Simulation summary

Compound; Space group; Case; Method; Remark; Result; observed
A15 Mo3Ge; Pm-3n; Zn substituting for Mo, 1 in 24; DFT-PBEsol; -; substitution energy 1.59 eV; -
triclinic SnPb₂MgS₄; P-1; Mgᵢ×, 32-atom simulation cell; DFT (r2SCAN); -; maximum displacement of a host atom from its unrelaxed position 0.813 Å; -
monoclinic Pt₂IrRuLa₈; P2/m; Ga_Pt, 1-in-8 replacement; DFT-PBEsol; -; substitution energy 1.99 eV; -
wurtzite zinc monoselenide; P6₃mc; -; WC; -; "calculated largest energy gap near the Fermi level 1.185 eV; calculated energy of the lowest unoccupied state relative to the highest occupied state 1.185 eV"; band gap = 2.8 eV (wurtzite, 0 K, direct)
plattnerite (plumbic oxide); -; Fe_Pb, 1-in-8 replacement; DFT-PBEsol; doubtful: the moment doesn't fit the electron count, so bands are partly filled on this k-mesh; "cell spin magnetic moment 2.741 Bohr magnetons; maximum local spin moment 2.235 Bohr magnetons"; -
Ni2SnSb; Pbcm; (100) surface, 7.9 Å film; mBEEF; -; WF 4.70 eV; -
triclinic ordered Ga₀.₅Al₀.₅As₀.₁₂₅Sb₀.₈₇₅; P1; As_Ga× (site 1 of 4), vs. pure elements, 32 atoms/cell; DFT-PBEsol; -; ΔE_f 1.38 eV; -
rhombohedral ordered Zr₀.₇₅Ti₀.₂₅Se₂; R-3m; In_Zr, 1-in-6 replacement; r2SCAN+D3(BJ); -; substitution energy 3.94 eV; -